First-principles data

When Cd3Ga2SnO8 (Cm) is calculated with SevenNet-0+D3(BJ) (machine-learned potential), the G_VRH is 27.85 GPa, the Hill Young's modulus EH is 78.39 GPa and the Poisson's ratio νH in the Hill approximation is 0.407.

When Ta3Nb3C2N4 (C2) is calculated with PET-OMat-S (machine-learned potential), the G_VRH is 157.2 GPa, the Hill Young's modulus EH is 398.0 GPa, the maximum phonon frequency at Γ (simulation cell) is 729.8 cm-1, the mixing enthalpy with respect to C2 TaNbN2 and C2 TaNbC2 is -38.48 meV atom⁻¹, the Poisson's ratio νH in the Hill approximation is 0.266 and the longitudinal sound velocity vl (polycrystalline) is 6.840 km/s.